Compound & Space group & System & Theory & Remark & Result & expt. \\
\hline
B2O3 & Cc & - & HSE & - & calculated smallest valence-to-conduction band separation at the same k-point 10.29 eV & - \\
NiPd5Tl2H & P4/mmm & - & GGA-PBEsol & - & modulus of elasticity in shear 48 GPa; modulus of elasticity 132 GPa & - \\
MoNi2Si2 & I4/mmm & - & r²SCAN & - & V/N 12 Å^3/atom & - \\
Fe3PdSb4 & P63/mmc & - & GGA-PBEsol & - & calculated electronic band gap 0.0 eV & - \\
CaAlSn5 & R-3m & - & r²SCAN & - & net magnetic moment μ 0.0 μB per atom & - \\
MnNbP2O6 & P1 & - & r²SCAN+U+rVV10 & the magnetic order is undecided & net magnetic moment μ 0.1 μB per atom & - \\
MgAg4Bi2 & P-3 & - & r²SCAN+rVV10 & - & ΔHf 0.0 eV atom⁻¹ & - \\
YCoTiI7 & P-1 & - & r²SCAN+U+rVV10 & - & ΔHf -1.0 eV atom⁻¹ & - \\
RuIrO5 & P21 & - & r²SCAN+rVV10 & - & net magnetic moment μ 0.0 μB per atom & - \\
ScCr2As2 & Cmcm & - & r²SCAN+rVV10 & - & mass per unit volume 5.79 g cm⁻³; E_hull (compound itself excluded from the hull) 121 meV/atom; atomisation energy per atom 4.25 eV atom⁻¹; DOS(EF) 0.48 per eV per atom & - \\
Na2MgSc2Te5 (11-20) surface & P3m1 & - & r²SCAN & - & surface energy 0.5 J/m² & - \\
Cs3Au3Bi2 & Cmce & - & HSE & - & calculated smallest valence-to-conduction band separation at the same k-point 1.65 eV; calculated energy gap including spin-orbit interaction 1.54 eV & - \\
La2NiMnO6 & P321 & - & r²SCAN+U & - & ΔHf -2.7 eV atom⁻¹ & - \\
TlCrTe2 & Fd-3m & - & r²SCAN+rVV10 & - & maximum local moment m_max 3.42 μB; saturation magnetic polarisation Js 0.33 T; magnitude of the spin polarization at the Fermi level 64 %; FM stabilisation energy against the most favourable competing order 14 meV per magnetic atom & - \\
CaSeO4 & P3121 & - & r²SCAN & - & V/N 14 Å^3/atom & - \\
Mg3Mo & P-3m1 & - & r²SCAN & - & V/N 19 Å^3/atom & - \\
SrAu4S3 & C2/m & - & r²SCAN & - & ΔHf -0.7 eV atom⁻¹ & - \\
LaNiMn2N3 & Immm & - & r²SCAN & - & V/N 12 Å^3/atom & - \\
Sn3NbTe5 & Cm & - & r²SCAN+rVV10 & - & ΔHf -0.3 eV atom⁻¹ & - \\
V4Zn2N & Fd-3m & - & r²SCAN & - & mass per unit volume 6.93 g cm⁻³; atomisation energy per atom 4.16 eV atom⁻¹; DOS(EF) 0.573 per eV per atom & - \\
FePdF6 & C2/c & - & r²SCAN+U & the magnetic order is undecided & FM stabilisation energy against the most favourable competing order -30 meV per magnetic atom & - \\
Li3Fe(O2)3 & P6322 & - & HSE & - & V/N 10 Å^3/atom & - \\
FeRuSi & P-62m & - & r²SCAN & - & V/N 13 Å^3/atom & - \\
Hf2O3Se & R-3m & - & r²SCAN+rVV10 & - & net magnetic moment μ 0.0 μB per atom & - \\
Y2PtSe5 & P21/m & - & r²SCAN+rVV10 & - & mass per unit volume 6.06 g cm⁻³; E_hull (compound itself excluded from the hull) 65 meV/atom; atomisation energy per atom 5.01 eV atom⁻¹ & - \\
Cs23Ti12O35 & P1 & - & r²SCAN+U & - & ΔHf -2.6 eV atom⁻¹ & - \\
Bi14Fe12MoO42 & C2 & - & r²SCAN+rVV10 & - & V/N 13 Å^3/atom & - \\
CuSc2TeO6 & P42/mnm & - & r²SCAN+rVV10 & - & V/N 12 Å^3/atom & - \\
RhGe4 & P3121 & - & isotropic Eliashberg theory in r²SCAN & - & r2SCAN superconducting transition temperature from isotropic Eliashberg theory 2.2 K & superconducting temperature 2.5 K (hexagonal) \\
ZrSnSiO6 & Pmna & - & r²SCAN+rVV10 & - & mass per unit volume 5.50 g cm⁻³; E_hull (compound itself excluded from the hull) 46 meV/atom; atomisation energy per atom 6.41 eV atom⁻¹ & - \\
CrTa2S2 & I4/mmm & double counting: fixed, bands: pbesol, kelvin: 600 & PBEsol+DMFT at 600 K with a fixed double counting & - & magnetic-ion character at the poorer band edge in DMFT, set to 0 if gapless or if a wide band determines the gap 0.00 % & - \\
MgCdS2 & Pna21 & - & r²SCAN+rVV10 & - & V/N 24 Å^3/atom & - \\